Simulation summary

Task: estimate the r2SCAN+rVV10 result for a shorted capacitor of wurtzite Al0.86B0.14N (0001) between W-ended WN(0001) electrodes (8 cation planes thick, ordered alloy with zigzag chains of the rarer cation, NiAs-type WN strained to fit the film, single domain, at the interface that the polarization points toward) (remark: not checked against measurements; the electrode is strained by up to 5.5%; an interface reacted).
Answer: 2D density of Al(film)···W(electrode) close contacts 28.7 per nm², smallest interatomic separation between film-side Al and electrode-side W 2.72 Å and mean interfacial bond length between film Al and electrode W 2.99 Å

Q: What does r2SCAN+rVV10 give for a wurtzite Al0.67Sc0.33N(0001) film sandwiched between two Mo(110) electrodes under short-circuit boundary conditions (8 cation planes thick, ordered alloy with zigzag chains of the rarer cation, bcc Mo strained to fit the film, abrupt single-domain model, with W in place of the metal of the electrode's first plane at its top interface, polarized toward the top interface, at the interface that the polarization points toward) (remark: not checked against measurements)?
A: The 2D density of Al(film)···W(electrode) close contacts is 19.3 per nm², the smallest interatomic separation between film-side Al and electrode-side W is 2.75 Å, the mean interfacial bond length between film Al and electrode W is 3.02 Å, the 2D density of N(film)···W(electrode) close contacts is 1.2 per nm², the smallest interatomic separation between film-side N and electrode-side W is 2.79 Å and the mean interfacial bond length between film N and electrode W is 2.79 Å.